Calculated properties

With r2SCAN with semicore states, we obtain for an In atom (bonded to 6 O at 2.09 to 2.34 Å) in a-InGaO (In:Ga = 2:1) (defect-free, quenched sample 5) (remark: such values missed their lab check, which had only other elements; a learned potential made the glass; the sign means little, as η is near 1) a ¹¹⁵In quadrupolar coupling constant C_Q of 178 MHz. Calculations on an In atom (bonded to 6 O at 2.09 to 2.56 Å) in amorphous In-Ga-Zn-O (In:Ga:Zn = 10:1:1) (defect-free, quenched sample 7) with r2SCAN with semicore states (remark: such values missed their lab check, which had only other elements; a learned potential made the glass) yield a ¹¹⁵In quadrupolar coupling constant C_Q of 185 MHz. Calculations on an In atom (bonded to 6 O; 3.84 Å from the defect) at an O vacancy holding one H (charge +1; as H on metal; the missing O was bonded to 4 In; nearest metals In at 2.1 Å, In at 2.2 Å, In at 2.3 Å, In at 2.8 Å and In at 3.8 Å) in amorphous In-Ga-Zn-O (In:Ga:Zn = 4:1:1) with LAK on r2SCAN geometries (remark: such values missed their lab check, which had only other elements; a learned potential made the glass) yield a ¹¹⁵In quadrupolar coupling constant C_Q of 225 MHz. Calculations on an In atom (neighbours O at 2.14, 2.14, 2.22, 2.22 and 2.53 Å; H at 1.91 Å; nearest metal Ga at 3.00 Å; 1.91 Å from the defect) at an O vacancy holding two H (charge 0; as two H on metals; the missing O was bonded to 2 In and 1 Ga; nearest metals Ga at 2.0 Å, In at 2.0 Å, In at 2.2 Å, Ga at 3.2 Å and Ga at 3.4 Å) in amorphous In-Ga-Zn-O (In:Ga:Zn = 3:2:1) with DFT (r2SCAN) (remark: such values missed their lab check, which had only other elements; a learned potential made the glass; the sign means little, as η is near 1) yield a ¹¹⁵In quadrupolar coupling constant C_Q of 103 MHz and a quadrupolar asymmetry parameter η_Q of 0.97. Calculations on an In atom (bonded to 6 O; 2.73 Å from the defect) at interstitial H (charge -1; as a hydroxyl; nearest metals In at 2.6 Å, In at 2.7 Å, In at 2.7 Å, In at 3.0 Å and In at 3.1 Å) in a-InZnO (In:Zn = 5:1) with LAK on r2SCAN geometries (remark: such values missed their lab check, which had only other elements; a learned potential made the glass; it may ionize in a larger cell; metals trap two of the electrons, and in HSE06 such forms are almost never as stable as charge +1; includes a lasting rearrangement of the glass) yield a ¹¹⁵In quadrupolar coupling constant C_Q of -152 MHz. With LAK on r2SCAN geometries, we obtain for an In atom (bonded to 6 O at 2.11 to 2.30 Å) in a-InZnO (In:Zn = 1:1) (defect-free, quenched sample 6) (remark: such values missed their lab check, which had only other elements; a learned potential made the glass) a ¹¹⁵In quadrupolar coupling constant C_Q of 197 MHz. With DFT (r2SCAN), we obtain for an In atom (bonded to 6 O; 2.44 Å from the defect) at interstitial H (charge -1; as a hydroxyl; nearest metals In at 2.4 Å, In at 2.5 Å, In at 2.6 Å, Zn at 2.6 Å and In at 2.9 Å) in a-InZnO (In:Zn = 2:1) (remark: such values missed their lab check, which had only other elements; a learned potential made the glass; the structure isn't a minimum in HSE06; it may ionize in a larger cell; metals trap two of the electrons, and in HSE06 such forms are almost never as stable as charge +1; includes a lasting rearrangement of the glass) a ¹¹⁵In quadrupolar coupling constant C_Q of -88 MHz and a quadrupolar asymmetry parameter η_Q of 0.79. With DFT (r2SCAN), we obtain for an In atom (bonded to 4 O; to 5 O without the defect; 2.81 Å from the defect) at an O vacancy holding one H (charge +1; as H on metal; the missing O was bonded to 2 In and 2 Ga; nearest metals Ga at 1.9 Å, Ga at 2.4 Å, In at 2.4 Å, In at 2.8 Å and In at 3.4 Å) in amorphous In-Ga-Zn-O (In:Ga:Zn = 2:3:1) (remark: such values missed their lab check, which had only other elements; a learned potential made the glass) a ¹¹⁵In quadrupolar coupling constant C_Q of 544 MHz and a quadrupolar asymmetry parameter η_Q of 0.02. Calculations on an In atom (bonded to 5 O; 2.91 Å from the defect) at interstitial H (charge -1; as H on metal; nearest metals Zn at 1.7 Å, Zn at 1.8 Å, In at 2.9 Å, Zn at 3.0 Å and Zn at 3.2 Å) in amorphous In-Zn oxide (In:Zn = 1:2) with DFT (r2SCAN) (remark: such values missed their lab check, which had only other elements; a learned potential made the glass; usually not the lowest form at this charge) yield a ¹¹⁵In quadrupolar coupling constant C_Q of -181 MHz and a quadrupolar asymmetry parameter η_Q of 0.42. Calculations on an In atom (with a share of the trapped electrons; neighbours O at 2.13, 2.17, 2.27 and 2.36 Å; nearest metal Zn at 2.61 Å; 5.11 Å from the defect) at an O vacancy holding one H (charge -1; as H on metal; the missing O was bonded to 1 Ga and 2 Zn; nearest metals Ga at 1.8 Å, Zn at 1.9 Å, Zn at 2.5 Å, Ga at 2.9 Å and Zn at 3.4 Å) in amorphous In-Ga-Zn oxide (In:Ga:Zn = 1:3:6) with LAK on r2SCAN geometries (remark: such values missed their lab check, which had only other elements; a learned potential made the glass; it may ionize in a larger cell; metals trap two of the electrons, and in HSE06 such forms are almost never as stable as charge +1) yield a ¹¹⁵In quadrupolar coupling constant C_Q of -358 MHz and a quadrupolar asymmetry parameter η_Q of 0.71. With DFT (r2SCAN), we obtain for an In atom (bonded to 5 O; 3.88 Å from the defect) at an O vacancy holding two H (charge +2; as one H on metal and a hydroxyl; the missing O was bonded to 1 Ga and 2 Zn; nearest metals Ga at 1.9 Å, Zn at 2.0 Å, Zn at 2.5 Å, Ga at 3.3 Å and Zn at 3.4 Å) in amorphous In-Ga-Zn-O (In:Ga:Zn = 1:1:2) (remark: such values missed their lab check, which had only other elements; a learned potential made the glass) a ¹¹⁵In quadrupolar coupling constant C_Q of 139 MHz and a quadrupolar asymmetry parameter η_Q of 0.66. With LAK on r2SCAN geometries, we obtain for an In atom (bonded to 5 O at 2.05 to 2.26 Å) in amorphous In-Ga-Zn-O (In:Ga:Zn = 1:1:4) (defect-free, quenched sample 5) (remark: such values missed their lab check, which had only other elements; a learned potential made the glass; the sign means little, as η is near 1) a ¹¹⁵In quadrupolar coupling constant C_Q of -136 MHz. Calculations on an In atom (bonded to 6 O at 2.08 to 2.52 Å) in a-InZnO (In:Zn = 1:5) (defect-free, quenched sample 5) with LAK on r2SCAN geometries (remark: such values missed their lab check, which had only other elements; a learned potential made the glass) yield a ¹¹⁵In quadrupolar coupling constant C_Q of -182 MHz. With HSE06 on r2SCAN geometries, we obtain for an In atom (bonded to 6 O; 3.50 Å from the defect) at an O vacancy holding two H (charge +2; as one H on metal and a hydroxyl; the missing O was bonded to 1 In and 2 Ga; nearest metals Ga at 1.9 Å, Ga at 2.2 Å, In at 2.8 Å, In at 3.4 Å and In at 3.5 Å) in amorphous In-Ga-Zn-O (In:Ga:Zn = 3:1:1) (remark: such values missed their lab check, which had only other elements; a learned potential made the glass) a ¹¹⁵In quadrupolar coupling constant C_Q of 155 MHz. With HSE06 on r2SCAN geometries, we obtain for an In atom (bonded to 5 O; to 6 O without the defect; 2.74 Å from the defect) at interstitial H (charge +1; as a hydroxyl; nearest metals In at 2.5 Å, In at 2.6 Å, Zn at 2.6 Å, In at 2.7 Å and Zn at 2.7 Å) in amorphous In-Ga-Zn oxide (In:Ga:Zn = 5:1:3) (remark: such values missed their lab check, which had only other elements; a learned potential made the glass) a ¹¹⁵In quadrupolar coupling constant C_Q of 304 MHz. With LAK on r2SCAN geometries, we obtain for an In atom (bonded to 5 O at 2.04 to 2.24 Å) in a-InGaO (In:Ga = 1:1) (defect-free, quenched sample 6) (remark: such values missed their lab check, which had only other elements; a learned potential made the glass) a ¹¹⁵In quadrupolar coupling constant C_Q of 312 MHz.